First-principles data

| formula | symmetry | theory | remark | result | measured |
|---|---|---|---|---|---|
| LaGaTcO5 | Pbam | r²SCAN | - | net magnetic moment μ 0.0 μ_B/atom | - |
| MgAl2TeSe3 | Pnma | r²SCAN+rVV10 | - | modulus of elasticity in shear 27 GPa; Young's modulus (Y) 71 GPa | - |
| Nb2VSe9 | P21/m | r²SCAN+rVV10 | - | highest magnetic moment on any atom 1.07 μB; saturation magnetisation μ_0M_s 0.00 T; abs(P(EF)) 0.00 %; energy by which FM order is favored over the best competing order -16 meV per magnetic atom | - |
| Ti10Cr2Mn5C2 | I4/mmm | r²SCAN | the magnetic order is undecided | net magnetic moment μ 0.0 μ_B/atom | - |
| RbAgFeF₆ | No. 66 | r²SCAN+U | - | net magnetic moment μ 0.0 μ_B/atom | - |
| Li2SnS3 | C2/c | r²SCANh | - | calculated energy band gap 2.4 eV | band gap = 2.38 eV (monoclinic) |
| Ag₂PtZrO₅ | No. 62 | r²SCAN | - | volume per atom 14 Å3/atom | - |
| Li₃In₃Sn₅ | No. 215 | HSE06 with spin-orbit coupling | - | HSE06+SOC band gap 0.00 eV; signed inversion gap at the HSE06 level (positive if normal, negative if inverted) -0.31 eV | - |
| Fe2Co3Sn | P-3m1 | r²SCAN | - | relative change in magnetic moments Δm/m at ΔV/V = +1% 0.28 % | - |
| HfTa2Sn3 | P6/mmm | r²SCAN | - | ΔEf 0.0 eV per atom | - |
| Li₁₅Mn₄O(PO₄)₃P₄(001) | No. 111 | r²SCAN | perhaps lowered by a distortion | surface energy σ 1.5 J/m^2 | - |
| Ni₉Ge | No. 83 | r²SCAN | - | bulk modulus K 212 GPa | - |